HfO2 (Pca21), vacancy of O, charge +1, spin 1/2, on the O site with 3 Hf at a mean 2.10 Å, about C1 symmetry, nucleus: Hf with 6 O at 2.10 to 2.20 Å, with the most spin
functional: DD-PBE0 on HSE06 geometries
remark: hardly checked against measurements for such a metal; the electron may be partly the host's own; the orbital term is left out, and may be large; the isotropic part lacks core polarization
isotropic hyperfine coupling constant of ¹⁷⁷Hf: 195 MHz
b(¹⁷⁷Hf) in A∥ = a + 2b: 13.7 MHz

monoclinic HfZrO₄ (hafnium zirconium oxide) (No. 7), aluminum substituting for hafnium, polar orthorhombic phase, Hf and Zr in alternate (001) planes, charge +1, spin 1, about C1 symmetry, nucleus: Hf with 7 O at 2.02 to 2.23 Å, 3.73 Å from the atom with the most spin
functional: r2SCAN on HSE06 geometries
remark: a lower, rearranged state exists; the isotropic part lacks core polarization
isotropic hyperfine coupling constant of ¹⁷⁷Hf: -12.1 MHz
b(¹⁷⁷Hf) in A∥ = a + 2b: -0.28 MHz

tetragonal HfSiO₄ (No. 141), vacant hafnium site, charge +2, spin 1, about C2 symmetry, nucleus: Hf with 8 O at 2.04 to 2.39 Å, 2.34 Å from the atom with the most spin, mean of 2 alike
functional: DD-PBE0 on HSE06 geometries
remark: the state is in doubt; the isotropic part lacks core polarization
isotropic hyperfine coupling constant of ¹⁷⁷Hf: -6.33 MHz
b(¹⁷⁷Hf) in A∥ = a + 2b: -0.27 MHz